Calculated properties

Crystal; Space group; Functional; net spin moment [μ_B/atom]
In3Co2La9; #164; r2SCAN; 0.00
Al4CoB2O10; #14; r²SCAN+U; 0.18